DFT results

At the HSE06 hybrid DFT level, interstitial H near the Si(001)/HfO₂ interface (0.5 Å into the Si from interface 2, the lower (001) face of Si against HfO2, bonded to 1 O at charge +1, bonded to 2 Hf at charge -1) (remark: one site in one model; its depth differs with its charge; this method missed its lab check) shows a transition level above valence band of Si (+1/-1) of 0.89 eV, a transition level below conduction band of Si (+1/-1) of 0.24 eV, a transition level above valence band of amorphous HfO2 (+1/-1) of 3.75 eV and a transition level below conduction band of amorphous HfO2 (+1/-1) of 1.80 eV.

According to DD-RSH-CAM, a Gd atom occupying a Mo lattice site in hexagonal molybdenum ditelluride (remark: the carriers may be the host's own; this method missed its lab check; 4f levels left out) has a transition level above valence band (0/-1) of 0.38 eV, a transition level below conduction band (0/-1) of 0.76 eV, a transition level above valence band (-1/-2) of 0.69 eV and a transition level below conduction band (-1/-2) of 0.45 eV.

According to HSE06 hybrid DFT, O interstitial near SiO₂ on both polar faces of GaN (0.2 Å into the GaN from interface 1, the Ga face, (0001), of GaN against SiO2, bonded to 4 Ga at charge +2, bonded to 3 Ga at charge -2) (remark: one site in one model; the defect moves or rebonds away from this site; its depth differs with its charge; this method missed its lab check) has an isotropic N-14 hyperfine coupling of the atom with the most spin (charge state +1) of 36.5 MHz.

At the r²SCAN+rVV10 level, a neutral Te atom on Si's site in clean Si(001)-2×1 with its top two layers of Ge (cell cross-section 2.36 nm² parallel to the surface) (remark: its electronic state is in doubt) shows a mean length of the Te atom's bonds to the host (in the fourth atomic layer (between the dimer rows)) of 2.66 Å.

According to RPBE ΔSCF on r²SCAN+rVV10 geometries, a surface Rh atom (bonded to 9 Rh, and to Mo of the adsorbate; 0.1 Å below the adsorbate-free surface's top heavy atom) beside intact adsorbed MoCl5 on adsorbate-free Rh(111) (θ = 1.01 nm⁻²) (remark: its lab check passed, but had no case like this; includes a rearrangement of the slab) has a core-level Rh 3d5/2 binding energy (from the Fermi level, calibrated to one measured line) of 307.10 eV and a core-level Rh 3d5/2 binding-energy shift (relative to the substrate's own line) of -0.12 eV.

At the r²SCAN + transition-state theory level, a-In-Ga-O (In:Ga = 1:5) containing an H_i defect (N = 180 atoms, sample 1) (remark: a learned potential made the glass; the activation energy is too high, to judge by measurements) shows a log10 of the defect's diffusivity in cm²/s (at 100 °C, Fermi level at the conduction band minimum, with trapping at charge -1) of -19.8 and a log10 of the defect's diffusivity in cm²/s (at 200 °C, Fermi level at the conduction band minimum, with trapping at charge -1) of -15.9.

According to r²SCAN+rVV10, one Ne atom in HfAl₂O₅ (amorphous) (at one cell's bottleneck, in a ring of 4 Al, 1 Hf and 5 O atoms, centred 1.87 Å from the nearest atom of the undisturbed glass, closest contact Ne to O 2.19 Å) (remark: not checked against measurements; a learned potential made the glass; the top is approximate, as no saddle converged) has a barrier to permeation (highest point of the easiest path through the glass, relative to the free gas) of 1.80 eV, a barrier to diffusion (highest point of the easiest path through the glass, relative to the lowest site) of 1.15 eV and a zero-point correction to the barrier to permeation of 0.04 eV.

At the HSE06-D3(BJ)//r²SCAN+rVV10 level, the reaction Zn(CH3)2(g) → ZnCH3* + CH3* (dissociative adsorption; ZnCH3 goes to the Sb atom and CH3 to the In atom) at two bonded surface atoms (bare In and bare Sb) on clean InSb (110) facet (cell cross-section 1.80 nm² parallel to the surface) (remark: r2SCAN+rVV10 missed its lab check on barriers; a lower path may exist) shows an activation barrier (from the adsorbed state) of 0.58 eV, a transition-state energy (relative to the separated reactants) of -0.28 eV, a reverse barrier of 0.80 eV and an overall barrier (largest rise from any state to a later one) of 0.58 eV.